PBE0 gives anosovite-type Ta3N5 (remark: the highest of several in any direction) a LO phonon at Γ of 982 cm⁻¹.
HSEsol gives 2H-WSe2 (#194) (remark: the highest of several in any direction) a LO phonon at Γ of 324 cm⁻¹.
In the lab, CdS (P63mc) shows a zone-centre LO phonon of 306 cm⁻¹ (wurtzite, A1). PBE0 gives hexagonal CdS (remark: the highest of several in any direction) a LO phonon at Γ of 299 cm⁻¹.
r2SCAN+rVV10 predicts that orthorhombic Sb2Se3 (Pnma) (remark: the highest of several in any direction) has a LO phonon at Γ of 231 cm⁻¹.